Simulation summary

Formula	Space group	Method	Calculated minimum direct band gap [eV]
lithium zinc sulfide (Li2ZnS2)	P-4m2, No. 115	r2SCAN+rVV10	3.33
sodium palladium telluride (Na2PdTe2)	C2/m, No. 12	r2SCAN+rVV10	1.07